First-principles data

r2SCAN on HSE06 geometries gives the $\mathrm{Fe_{Ga}}$-$\mathrm{Li_{Ga}}$ associate in hexagonal gallium(III) nitride (charge -2, spin 5/2, about Cs symmetry, nucleus: Li with 4 N at 2.03 to 2.08 Å, part of the defect, 3.13 Å from the atom with the most spin) a contact hyperfine coupling to the lithium-7 nucleus of 0.54 MHz, an axial component b of the ⁷Li hyperfine tensor (A∥ = A$_{iso}$ + 2b) of 0.94 MHz, an e²qQ/h for ⁷Li of -0.06 MHz and a local spin population from Voronoi analysis of 0.011 electrons.